Task: estimate the r²SCAN with HSE06 band edges result for a native Ti interstitial (Ti$_{i}$) in monoclinic zirconium titanate (ZrTiO$_4$) [No. 13] (remark: further charges may be stable).
Answer: unpaired-spin count for q = +4 0.00, unpaired-spin count for q = +3 1, unpaired-spin count for q = +1 1 and unpaired-spin count for q = 0 0.00